Computed values

| compound | space group | method | smallest centre-to-centre separation of a waveguide pair at λ = 633 nm [nm] |
|---|---|---|---|
| perovskite CdTiO3 | Pnma, orthorhombic | MPB, on r²SCAN with the gap of HSE06 | 756 |
| CaAgTeF | P4/nmm | MPB, on r²SCAN with the gap of HSE06 | 623 |
| AgNbO3 | R3c, rhombohedral | MPB, on r²SCAN with the gap of HSE06 | 746 |
| tetragonal β-Bi2O3 | - | MPB, on r²SCAN with the gap of HSE06 | 754 |